CaGe4In2Ir4 (I-42m) by r²SCAN → states at Fermi level with spin-orbit coupling 0.01 per eV per atom